DFT results

Crystal; Symmetry; Method; Density [g/cm³]; Energy above competing phases [meV/atom]; Cohesive energy [eV/atom]; States at Fermi level [per eV per atom]
Mg2CoIr5B2; P4/mbm, tetragonal; r2SCAN meta-GGA; 14.16; -34; 6.05; 0.35
Y3GaN; Pm-3m, cubic; r2SCAN meta-GGA; 5.48; -15; 5.12; 0.37
LiPd3; Pm-3m, cubic; r2SCAN meta-GGA; 9.52; 38; 3.72; 1.06
SrPd2Bi2; P21/m, monoclinic; r²SCAN+rVV10; 9.50; -15; 3.82; 0.41